Calculated properties

the aqueous cleavage of the Si-Si bond of Si(OH)F-Si on an edge of a ten-atom cage cut from silicon and capped with H, as on a (100) face (a cluster model of silicon) by acid hydrolysis with H3O⁺, 3 further explicit waters, etchant at 1 mol/L, associative path by LC-ωPBE-D3(BJ)/SMD//B3LYP-D4 (remark: this method missed its lab check; the change with temperature is unreliable; probably too high, as the hydronium must stay beside the bond) => log10 of the Eyring rate constant per bond (s⁻¹) at 80 °C and 1 M etchant -9.8, log10 of the Eyring rate constant per bond (s⁻¹) at 160 °C and 1 M etchant -7.7
Sn-O bond breaking by H2O2(aq), without O-O scission, in SnO2 modeled as a Sn(OH)F2-OSn(OH)3 cluster, 3 further explicit waters, etchant at 1 mol/L, a path on which the metal first binds the new group by B3LYP-D4/C-PCM (remark: this method missed its lab check; rough, as its top isn't a saddle; the metal has fewer neighbors than in many solids, so may react far more easily than its film; the metal may hold too few waters; ωB97M-V's barriers on metals are below measured ones; forms with a further bridge, which can be much lower, were left out) => Gibbs free energy increase at 25 °C between the two points that define the ωB97M-V barrier 56.7 kJ mol⁻¹
single Al adatom on monolayer WS2 under 3% of biaxial tension by r2SCAN+rVV10 (remark: the program warned about an electronic state; may depend on the cell and k-mesh) => nearest S neighbor distance in the transition-state geometry of the most favorable hop 2.57 Å, adatom z coordinate at the saddle point of the easiest hop, with the clean surface's topmost atom at z = 0 1.92 Å, Bader charge in the transition state (TS) of the easiest hop 0.93 e, abs(m_s) of the adatom from Hirshfeld partitioning, saddle point of the lowest-barrier hop 0.00 μB
GaAs (F-43m) with Hg on 3.12% of the Ga sites (6.9×10²⁰ cm⁻³), periodic array of neutral dopants, at the undoped r2SCAN lattice, no spin-orbit coupling by r²SCAN (remark: not checked against measurements) => conduction band energy at the L point with respect to the CBM in the pristine host 0.409 eV, doping shift ΔE_L − ΔE_c of the CB valley at L relative to the band edge 0.017 eV
amorphous In-Ga-Zn-O (In:Ga:Zn = 2:2:1), O atom (neighbours Zn at 1.93 Å (which has 5 O), In at 2.13 Å (5 O), In at 2.23 Å (6 O), In at 2.61 Å (6 O)), defect-free, quenched sample 8, 1 eV broadening, energy scale calibrated to ZnO's measured peak by r2SCAN with a full core hole (remark: such values missed their lab check; a learned potential made the glass) => energy of the 5th of 5 peaks in the oxygen K-edge X-ray absorption spectrum 546.5 eV
bare Ta(110), surface Ta atom (bonded to H and 10 Ta; level with the adsorbate-free surface's top heavy atom; one of 2 alike) beside the adsorbed product of the step SiHMe3 → SiMe3* + H*, coverage 0.81 per nm² by RPBE ΔSCF on r2SCAN+rVV10 geometries (remark: its lab check passed, but had no case like this; the product may have lower forms) => binding energy of the Ta 4f7/2 photoemission line (zero at the Fermi level, calibrated using one measured line) 21.92 eV, E_B(Ta 4f7/2) − E_B(substrate Ta 4f7/2) 0.35 eV
the aqueous cleavage of the Si-O bond of SiF-O at a corner of the prism Si6O9, on the edge between its two triangles, whose other corners bear H (a cluster model of SiO2) by F⁻, 3 further explicit waters, etchant at 1 mol/L, an alternative to the lowest path found, associative path by r2SCAN-D4/SMD//B3LYP-D4 (remark: this method missed its lab check) => largest free energy barrier at 25 °C measured from the reactants or any preceding minimum 47.0 kJ mol⁻¹
(OH + H)/AlN(10-10) (1 OH per top Al site, 1 H per top N site), etch step *Al + *OH + HF(g) + HF(g) → *Al-F + HF(g) + H2O(g) (HF turning OH into H2O, with a second HF as the proton's relay), 0.93 nm² cell by transition-state theory on rev-vdW-DF2//r2SCAN+rVV10 (remark: not checked against measurements; the products lie above the transition state; the surface is metastable, as it has a lower form) => log10 of the rate constant in s⁻¹ for reaction from the adsorbed state at 25 °C 5.5, log10 of the rate constant in s⁻¹ for reaction from the adsorbed state at 250 °C 8.2, log10 of the rate constant in s⁻¹ for reaction from the adsorbed state at 600 °C 9.7
N at the coincidence interface of Mo(110) with two sheets of graphene, one solute atom per 1.12 nm², matched at 16:22 surface cells, rotated by 6.2°, graphene strained by -0.1% and -2.6% by rev-vdW-DF2 (remark: the same calculation in r2SCAN missed its lab check; an idealized interface, with no sites tried inside the graphene) => solute-induced change in the work of separation per solute atom in the Rice-Wang model, solute on the Mo side after fracture (negative = embrittling) -0.79 eV
β-Si3N4, C–Si complex (C_N–Si_N), charge +1, spin 1/2, on the N site with 3 Si at a mean 1.73 Å and the N site with 3 Si at a mean 1.73 Å, about C1 symmetry, nucleus: Si with 3 N at 1.73 to 1.76 Å and 1 C at 1.86 Å, 2.88 Å from the atom with the most spin by HSE06 (remark: this charge is never the stable one) => Voronoi atomic spin population ρ 0.009 electrons, integrated s spin density inside the atomic PAW sphere 0.003 electrons, N_p↑ − N_p↓ in the atom's PAW sphere 0.003 electrons
reaction H2* + Br* → HBr* + H* on Si-terminated ZrSi2(021) (axes c < a < b) by harmonic transition-state theory on optB88-vdW//rev-vdW-DF2 (remark: the same calculation in rev-vdW-DF2 missed its lab check on barriers) => log10(k_f/s⁻¹) at 200 °C, per site at unit coverages -0.8, log10(k_f/s⁻¹) at 300 °C, per site at unit coverages 1.5, log10(k_f/s⁻¹) at 400 °C, per site at unit coverages 3.2, lg(k_rev/s⁻¹) at 300 °C, site-normalised, unit coverages 10.0
4H-SiC (P63mc), C on Si's site next to vanadium (V, which isn't a vacancy) on Si's site, 4H polytype, charge 0, spin 1/2, on the quasi-cubic site of Si and the quasi-cubic site of Si, about C1 symmetry, nucleus: V with 4 C at 1.96 to 1.99 Å, part of the defect and with the most spin by r2SCAN on HSE06 geometries (remark: not checked against measurements) => C_Q(⁵¹V) 4.07 MHz
reaction WH2Cp2* + O* → WH2(Cp)* + cyclo[CH(O)CHCHCHCH]* on W(110) by harmonic transition-state theory on optB88-vdW//rev-vdW-DF2 (remark: the same calculation in rev-vdW-DF2 missed its lab check on barriers; an adsorbate's ring lies on the surface, and has nearly left its metal; the saddle is only one stage's, and another may be higher; a lower path, on which other bonds change too, may exist; DFT didn't follow the whole path) => log10(k_f/s⁻¹) at 200 °C, per site at unit coverages -11.3, log10(k_f/s⁻¹) at 300 °C, per site at unit coverages -7.2, log10(k_f/s⁻¹) at 400 °C, per site at unit coverages -4.3
B2 Hf1 (P6/mmm, no. 191), vacancy-mediated Ni diffusion, on Hf's site, paired with a vacancy of Hf, rich limits set by the pure elements or spontaneous vacancies, ignoring other compounds by PBEsol on r2SCAN geometries (remark: the same calculation in r2SCAN missed its lab check; may not be converged with the cell's size; a lower path may be missing; diffusion in real samples may be far faster) => Q with thermal equilibrium vacancies (Hf-rich limit) 9.82 eV, Q with thermal equilibrium vacancies (B-rich limit) 6.58 eV
breaking of the gallium–oxygen bond by HCl in water in the Ga(OH)2(H2O)–OZn(OH)(H2O)2 cluster model of indium, gallium, zinc or tin oxide (for example IGZO or ITO), 3 further explicit waters, etchant at 1 mol/L, its parts already together, a path on which the metal first binds the new group by ωB97M-V/SMD//B3LYP-D4 (remark: this method missed its lab check; the metal has fewer neighbors than in many solids, so may react far more easily than its film; the metal may hold too few waters; ωB97M-V's barriers on metals are below measured ones; forms with a further bridge, which can be much lower, were left out) => largest free energy barrier at 25 °C measured from the reactants or any preceding minimum 51.7 kJ mol⁻¹, log10 of the pseudo-first-order Eyring rate constant per bond in s⁻¹ at 25 °C and 1 mol/L preassociated etchant 3.7
the reactant complex of the gas-phase abstraction Ga(C2H5)3 + O → Ga(CH3CH)(C2H5)2 + OH, triplet by ωB97X-D3(BJ) => entropy difference ΔS vs. free reactants (298 K, 1 bar) -98.9 J/(mol K), Ga–O bond length (additional bond between the reactants) 1.83 Å, Ga-O Mayer bond order (extra bond between the reactants) 1.01, total Hirshfeld charge of the reactant 1 fragment 0.32 e, sum of atomic spin populations over the first reactant 1.04